Ni2TiMg3 (Fd-3m, no. 227) | r2SCAN | volume 16.1 Å³/atom
GaAgCs2F6 (Fm-3m, no. 225) | r2SCAN | distance to the next valence band 0.00 eV
Ir2Mg2Si (P4/mbm, no. 127) | r2SCAN | formation energy -0.60 eV/atom
InIrSc (P-62m, no. 189) | r2SCAN | volume 18.6 Å³/atom
IrRh2Sc4 (R-3m, no. 166), iridium-193 Mössbauer spectra | r2SCAN | isomer shift against Ir metal (Ir) 1.47 mm/s
Ir8Mg3Sc (P3m1, no. 156) | r2SCAN | plasma frequency 3.95 eV | rms Fermi velocity 4.16 ×10⁵ m/s | resistivity times mean free path 13.8 ×10⁻¹⁶ Ω m² | lowest plasma frequency 3.43 eV | highest plasma frequency 4.19 eV | resistivity times mean free path along best axis 12.7 ×10⁻¹⁶ Ω m²
Mo3VZr2 (R-3m, no. 166) | r2SCAN | interband ε2 (0.5 eV) 74 | interband ε2 (0.75 eV) 46 | interband ε2 (1 eV) 40 | interband ε2 (1.25 eV) 45 | interband ε2 (1.5 eV) 47 | interband ε2 (2 eV) 40
Sn2Pd4Ca3 (C2/m, no. 12) | r2SCAN (remark: metallic, and in good metals electrons carry most of the heat) | bulk over shear modulus 2.66 | longitudinal sound speed 4.01 km/s | transverse sound speed 2.01 km/s | mean sound speed 2.25 km/s | Debye temperature 237 K | minimum lattice thermal conductivity 0.56 W/(m K)